Calculated properties

With LAK on r2SCAN geometries, we obtain for an H atom (of a hydroxyl; nearest O at 0.979 and 1.81 Å; its O has Zn at 1.93 Å (which has 4 O), In at 2.13 Å (6 O), Zn at 2.17 Å (5 O)) at interstitial H (charge +1; as a hydroxyl; nearest metals Zn at 2.2 Å, Zn at 2.4 Å, In at 2.5 Å, Ga at 2.7 Å and Ga at 2.8 Å) in amorphous InGaZnO4 (a-InGaZnO4) (remark: such values missed their lab check, which had only other elements; a learned potential made the glass) a ²H quadrupole coupling constant C_Q of 0.249 MHz and a η_Q of 0.04.